InAlP2:C (P-4m2, 12.5% of Al sites, [C] = 1.4×10²¹ cm⁻³), ordered alloy, neutral dopants (periodic supercell), pristine r2SCAN lattice, site symmetry C_s, spin-orbit coupling excluded; LAK on r2SCAN geometries (remark: not checked against measurements; another form is close in energy, and other methods may prefer it; the valence band edge is ill-defined); calculated mean energy of the minority-spin C p level in the gap (above the valence band edge): 1.69 eV; calculated bottom of the minority-spin C p level in the gap (above the valence band edge): 1.57 eV; calculated top of the minority-spin C p level in the gap (above the valence band edge): 1.75 eV; filling of the minority-spin C p level in the gap: 0.0 %; share on C of the minority-spin C p level in the gap: 34 %